Computed values

monoclinic TiGeMoO$_6$ in #7 by HSE → calculated band gap 1.4 eV